DFT results

slab model of the monoclinic ZrO2 (111) surface (P21/c, free-standing, 5 cation layers), -1.5% in-plane biaxial strain, unpassivated
functional: r2SCAN+rVV10
remark: not checked against measurements
average surface M–O_2c bond length: 2.00 angstrom
mean Bader charge of 2-coordinate oxygen at the surface: -1.26 e
average surface M–O_3c bond length: 2.14 angstrom
mean Bader charge of 3-coordinate oxygen at the surface: -1.33 e
average surface M–O_4c bond length: 2.21 angstrom
mean Bader charge of 4-coordinate oxygen at the surface: -1.35 e

a free-standing (001) film of 6 cation layers cut from antipolar orthorhombic (Pbca) Hf0.5Zr0.5O2, indexed on a 10.0 × 5.2 × 5.1 Å cell, Hf and Zr in alternate planes, bare
functional: r2SCAN+rVV10
remark: not checked against measurements
average surface M–O_2c bond length: 2.00 angstrom
mean Bader charge of 2-coordinate oxygen at the surface: -1.26 e
average surface M–O_3c bond length: 2.13 angstrom
mean Bader charge of 3-coordinate oxygen at the surface: -1.32 e
average surface M–O_4c bond length: 2.24 angstrom
mean Bader charge of 4-coordinate oxygen at the surface: -1.36 e

slab model of the monoclinic HfO2 (-101) surface (P21/c, free-standing, 8 cation layers), -1.5% in-plane biaxial strain, unpassivated
functional: r2SCAN+rVV10
remark: not checked against measurements
average surface M–O_2c bond length: 2.02 angstrom
mean Bader charge of 2-coordinate oxygen at the surface: -1.26 e
average surface M–O_3c bond length: 2.09 angstrom
mean Bader charge of 3-coordinate oxygen at the surface: -1.30 e